PBEsol on r2SCAN geometries gives Rh on Ta's site in amorphous Ta40W35Si25 (mean over sites) (remark: not checked against measurements; a learned potential made the glass; only 2 sites gave a value; sites were chosen for an easy hop of the host's atom) a solute–vacancy binding energy for an adjacent Ta vacancy (positive = attraction) of 0.00 eV, an E_m (hop into adjacent Ta vacancy) of 0.87 eV and a Q − Q_self for the vacancy hop, with Ta as the self-diffusing atom (barrier difference less binding) of 0.00 eV.
PBEsol ΔSCF on r2SCAN+rVV10 geometries gives a Hf atom (in C12H33HfN4; bonded to 4 N, and to O of the surface) of reacted Hf(NEtMe)4 (turned into C12H33HfN4 (with H from the slab, on O)) on silanol-terminated α-quartz SiO₂(0001) slab (geminal SiOH: 9.7 nm⁻²) (surface coverage 0.70 nm⁻²) (remark: not checked against measurements; other products may be lower; less sure for a transition metal in a compound) a Hf 4f7/2 XPS chemical shift vs. Hf bonded to 4 N in TEMAHf vapor of 0.42 eV.
RPBE gives nickel-site argon in cubic NiAl (nickel monoaluminide) (Pm3̄m, cubic) (remark: not checked against measurements) a formation energy above that of the most favorable Ar site, at the Ni-rich extreme where the formation energy of a native defect falls to zero of 1.04 eV, a formation energy above that of the most favorable Ar site, at the Al-rich extreme where the formation energy of a native defect falls to zero of 0.00 eV and a formation energy relative to the most stable Ar site, at the midpoint of the chemical potential range of 0.13 eV.
PBEsol + Landauer transport predicts that the Cu/TiN/Cu sandwich with fcc (111) metal and a 11-plane, N-terminated B1 TiN(111) interlayer (bottom layer first, near-coincidence cell with 13, 9 and 13 surface unit cells, strain no more than 1%, twist angles between neighbouring crystals' close-packed directions θ_1 = 14°, θ_2 = 14°, parallel lead orientations (no twin)) (remark: the same calculation in r2SCAN missed its lab check on sharp joins of pure metals; an idealized interface) has a resistance–area product (RA) of 2.39 fΩ m², a ⟨R⟩, average electron reflection probability of 72.7 % and an areal Landauer conductance of 0.3039 ×10¹⁵ S/m².
r2SCAN+rVV10//rev-vdW-DF2 predicts that atomic I adlayer on W(110) (slab area 1.14 × 10⁻¹⁴ cm² per cell) has an integral formation energy per adsorbate at 0.9 nm⁻², referred to gaseous I2 of -2.81 eV, an integral formation energy per adsorbate at 1.8 nm⁻², referred to gaseous I2 of -2.80 eV, an integral formation energy per adsorbate at 2.6 nm⁻², referred to gaseous I2 of -2.78 eV, an integral formation energy per adsorbate at 3.5 nm⁻², referred to gaseous I2 of -2.81 eV, an integral formation energy per adsorbate at 4.4 nm⁻², referred to gaseous I2 of -2.72 eV and an integral formation energy per adsorbate at 5.3 nm⁻², referred to gaseous I2 of -2.65 eV.
rev-vdW-DF2 predicts that solid Zr2(acac)2(OiPr)6 (molecular crystal, SG P1̄, 1 f.u./primitive cell) (remark: the volume may be wrong, to judge by measurements) has an average length of the Zr–O bonds of 2.108 Å, a mean bridged Zr-Zr distance of 3.484 Å, a closest intermolecular H···H contact of 2.15 Å, a minimum intermolecular C–H distance of 2.88 Å and a closest intermolecular C···C contact of 3.62 Å.
PBE0-D3(BJ)/SMD//B3LYP-D4 gives H₃PO₄-mediated Ge–Si bond hydrolysis in GeH₂(SiH₃)–SiH₃ (SiGe cluster model) in water (3 additional explicit water molecules, 1 M etchant, direct pathway without adduct formation) (remark: this method missed its lab check) a Gibbs free energy of the reactant complex relative to the separated reactants at 25 °C of 30.1 kJ/mol, a G(TS) − G(separated reactants) at 25 °C for forming Ge-O, breaking Ge-Si and transferring H of 201.9 kJ/mol and a ΔG of the product complex vs. separated reactants (25 °C) of 42.0 kJ/mol.
LAK on r2SCAN geometries gives an In atom (bonded to 4 O; to 5 O without the defect; 2.22 Å from the defect) at an O vacancy (charge +2; the missing O was bonded to 1 In, 1 Ga and 1 Zn; nearest metals Zn at 2.2 Å, In at 2.2 Å, Ga at 2.3 Å, Zn at 3.3 Å and In at 3.4 Å) in amorphous indium gallium zinc oxide with an atomic ratio of In:Ga:Zn = 4:2:3 (remark: such values missed their lab check, which had only other elements; a learned potential made the glass) a ¹¹⁵In C_Q of 272 MHz.
r2SCAN with semicore states gives an In atom (bonded to 5 O at 2.04 to 2.38 Å) in non-crystalline InGaZnO₄ formed by cooling at 270 kelvin per picosecond (undefected host, quenched structure no. 5) (remark: such values missed their lab check, which had only other elements; a learned potential made the glass) a ¹¹⁵In C_Q of 275 MHz.
DFT (r2SCAN) gives ZrO₂, polar orthorhombic phase (Pca21) ((011) film, biaxial in-plane strain of +2%) (remark: not checked against measurements) a lattice parameter a of 5.392 Å, a unit-cell parameter b of 5.079 Å and a lattice constant c of 5.117 Å.
ωB97M-V/SMD//B3LYP-D4 gives the aqueous oxidation of the Si-Si bond of Si(SiH3)(OH)2-SiH3 (a cluster model of silicon) by H2O2 with H3O⁺ (nonconcerted oxidation, 3 additional explicit H₂O, 1 M preformed etchant complex) (remark: this method missed its lab check) a ΔG‡ component at 25 °C from the electronic energy in vacuum of -22.2 kJ/mol, a solvation contribution to the Gibbs free energy of activation (implicit solvent, 25 °C) of 54.4 kJ/mol, a ZPE part of the Gibbs barrier (25 °C) of 3.0 kJ/mol, a thermal enthalpy contribution to the Gibbs free energy of activation at 25 °C of -1.6 kJ/mol and a −TΔS‡ at 25 °C of 57.0 kJ/mol.
DFT (r2SCAN) gives a carbon vacancy neighboring a silicon vacancy in 4H-silicon carbide (on a hexagonal C lattice site and a quasi-cubic Si lattice site, total spin moment 0 μB in the -2 charge state and 1 μB in the -3 charge state) (remark: one charge would lose its carrier to a band; such barriers missed their lab check, and real ones can be far lower) an E_b,n (classical, CC diagram, q = -2 before capture) of 0.14 eV and a Marcus activation energy for electron capture by the defect in charge state -2 of 0.13 eV.
ωB97X-D3(BJ) gives the formation of MoO₂ and CO₂ from MoO₃ and CO by gas-phase O-atom transfer a change in entropy from reactants to products at 298 K and 1 bar of 8.0 J/(mol K) and a ΔZPE_rxn of 7.2 kJ/mol.
scalar-relativistic MP2 gives an isolated neutral Cs–La atom pair (lowest-energy state found, classical scattering from the repulsive branch, as a function of c.m. collision energy) (remark: not checked against measurements; less sure, as one determinant describes the pair poorly) a transport cross-section σ_tr at E = 100 eV of 7.00 Å² and a transport cross-section σ_tr at E = 300 eV of 4.20 Å².
DFT (r2SCAN) gives m-phase HfO₂ (P21/c) with a cerium content of 12.5% of all cations (zero pressure, one Hf₂₈Ce₄O₆₄ SQS) (remark: not checked against measurements) an average ion-clamped dielectric constant ε_∞ of 4.80.
PBEsol on rescaled r2SCAN geometries (VASP) gives interstitial Ar at the (111) extrinsic stacking fault in cubic Si (silicon) (Fd3̄m, cubic) (charge state 0, relative to its most stable bulk site) (remark: not checked against measurements) a relative energy of the site adjacent to 1 silicon atoms at a distance of 1.3 Å from the middle of the fault of -0.259 eV and a relative energy of the site adjacent to 6 silicon atoms at a distance of 3.1 Å from the middle of the fault of -1.582 eV.
r2SCAN on r2SCAN+rVV10 geometries predicts that 2H-MoS2 (P63/mmc) with Ta on 4.17% of the Mo sites (7.7×10²⁰ cm⁻³) (bulk layered crystal, periodic array of neutral dopants, at the undoped r2SCAN+rVV10 lattice, no spin-orbit coupling) (remark: the same calculation in HSE06 missed its lab check) has a hole optical effective mass of 0.896 m_0 and a bare free-carrier plasmon energy of 1.09 eV.
HSE06 on r2SCAN geometries gives an O atom (neighbours Ga at 1.95 Å (which has 5 O), In at 2.05 Å (5 O), In at 2.15 Å (6 O), In at 2.35 Å (4 O); 2.9 Å from the defect) at an O vacancy (charge 0; the missing O was bonded to 3 In and 1 Zn; nearest metals Zn at 1.6 Å, In at 1.9 Å, In at 2.5 Å, In at 2.9 Å and In at 3.1 Å) in amorphous In-Ga-Zn oxide (In:Ga:Zn = 3:1:2) (remark: such values missed their lab check; a learned potential made the glass; it may ionize in a larger cell) a ¹⁷O quadrupole coupling C_Q (eQV_zz/h) of 2.54 MHz and an EFG asymmetry parameter η of 0.56.
r2SCAN on HSE06 geometries predicts that a silicon vacancy in zircon-type hafnium orthosilicate (charge -3, spin 1/2, about Cs symmetry, nucleus: Hf with 8 O at 1.91 to 2.35 Å, 4.5 Å from the atom with the most spin) (remark: this charge is never the stable one; the isotropic part lacks core polarization) has a Hf-177 isotropic HFCC of 6.34 MHz and a ¹⁷⁷Hf anisotropic hyperfine parameter b (A∥ = a + 2b) of 0.68 MHz.
LAK on r2SCAN geometries predicts that a Ga atom (neighbours O at 1.91, 1.92, 1.95, 2.02 and 2.06 Å; nearest metal Ga at 2.96 Å; 5.12 Å from the defect) at an O vacancy (charge +1; the missing O was bonded to 4 Ga; nearest metals Ga at 1.9 Å, Ga at 2.2 Å, Ga at 2.3 Å, Ga at 2.4 Å and Ga at 3.5 Å) in amorphous indium gallium oxide with an atomic In:Ga ratio of 1:5 (remark: not checked against measurements; a learned potential made the glass; it may ionize in a larger cell; the isotropic part lacks core polarization; this form is never the stable one in HSE06) has an A_iso(⁶⁹Ga) of 121 MHz, a smallest-magnitude principal component of the ⁶⁹Ga HFC tensor of 118 MHz, a gallium-69 principal hyperfine parameter A of intermediate magnitude of 118 MHz and a largest-magnitude ⁶⁹Ga A-tensor principal component of 126 MHz.
hybrid DFT (HSE06) gives a V_O–2H complex near the a-Al₂O₃/bixbyite In₂O₃(001) interface (at a depth of 2.4 Å from interface 1 in bixbyite In₂O₃) (remark: one site in one model; the passivant doesn't stay bonded at the defect; a nearby site is lower; a lower state of another sort isn't counted; its depth differs with its charge; not checked against measurements) a ΔE_pass (vs. molecular H₂, E_F at bixbyite In₂O₃ midgap, negative if exothermic) of -2.26 eV.
PBE0-D3(BJ) predicts that the gas-phase reaction B(NEtMe)3 + HF → BF(NEtMe)2 + HNEtMe (remark: not checked against measurements) has a ΔH_rxn at 298 K of -61.4 kJ/mol and a ΔS(298 K, 1 bar) for the reaction of 54 J/(mol K).
CCSD(T)//ωB97X-D3(BJ) predicts that gaseous BMeEt (name: ethyl(methyl)boron) has an adiabatic IE of 6.00 eV.
ωB97M(2)//PBE0-D3(BJ) predicts that the gas-phase reaction Rh(hfac)(CO)2 + H2 → RhH(CO)2 + Hhfac (hfac: hexafluoroacetylacetonato) (remark: not checked against measurements; the saddle lies below the separated products; oxidative addition wasn't searched) has an enthalpy of activation at 298 K (one step, relative to separated reactants) of 113.6 kJ/mol.